First-principles data

| crystal | space group | system | method | result |
|---|---|---|---|---|
| PbSe2 | I4/mcm | at 1.5 GPa | GFN1-xTB (tight binding) | cell volume per atom 23.0 A^3/atom |
| BeCd3Te4 | P3m1 | - | PBEsol | frequency of the lowest Γ-point optical mode (negative values denote imaginary frequencies) 23.33 cm⁻¹ |